{"formula": "V3CrW2", "sg": "Amm2, No. 38", "xc": "WC", "remark": "doubtful: it includes the strain energy of another functional's geometry", "alloy formation enthalpy from the I4/mmm parent compounds V2W and Cr2W [meV atom⁻¹]": -34.51}